We ran r2SCAN meta-GGA on Al-site-doped AlN (P63mc, [Sn]/([Sn]+[Al]) = 6.25%, N_Sn = 3.0×10²¹ cm⁻³) (periodic dopants in the neutral charge state, lattice vectors of the r2SCAN-relaxed undoped host, spin-orbit effects omitted) (remark: not checked against measurements; its carriers are neither clearly free nor bound) and found that its total spin moment per impurity is 0.94 μ_B, its local magnetization on Sn is 0.18 μ_B and its magnetic moment μ_NN on the neighbors of Sn is 0.45 μ_B.

When hexagonal 2H-MoSe₂ (P63/mmc) with Se sites 1% occupied by Cl (3.2×10²⁰ dopants/cm³) (bulk, neutral dopants in a periodic supercell, pristine r2SCAN+rVV10 lattice constants, 3m site symmetry, SOC neglected) is calculated with LAK on r2SCAN+rVV10 geometries (remark: not checked against measurements; another form is close in energy, and other methods may prefer it; its carriers are neither clearly free nor bound), the total spin moment per impurity is 0.84 μ_B, the local magnetization on Cl is 0.02 μ_B and the magnetic moment μ_NN on the neighbors of Cl is 0.82 μ_B.

We ran LAK on r2SCAN geometries on SiGe (F-43m) with V on 6.25% of the Ge sites (1.5×10²¹ cm⁻³) (ordered alloy, periodic array of neutral dopants, at the undoped r2SCAN lattice, no spin-orbit coupling) (remark: not checked against measurements) and found that its total spin moment per impurity is 2.45 μ_B, its local magnetization on V is 2.06 μ_B and its magnetic moment μ_NN on the neighbors of V is -0.08 μ_B.

When hexagonal 2H-MoTe₂ (P63/mmc) with Te sites 1.56% occupied by As (4.1×10²⁰ dopants/cm³) (bulk layered host at its undoped r2SCAN+rVV10 lattice constants, regularly spaced neutral dopants, without spin-orbit effects) is calculated with LAK on r2SCAN+rVV10 geometries (remark: not checked against measurements), the total spin moment per impurity is 0.80 μ_B, the local magnetization on As is 0.07 μ_B and the magnetic moment μ_NN on the neighbors of As is 0.28 μ_B.

When AlN (P63mc) with Ge on 6.25% of the Al sites (3.0×10²¹ cm⁻³) (periodic array of neutral dopants, at the undoped r2SCAN lattice, no spin-orbit coupling) is calculated with LAK on r2SCAN geometries (remark: not checked against measurements; its carriers are neither clearly free nor bound), the total spin moment per impurity is 0.61 μ_B, the local magnetization on Ge is 0.19 μ_B and the magnetic moment μ_NN on the neighbors of Ge is 0.26 μ_B.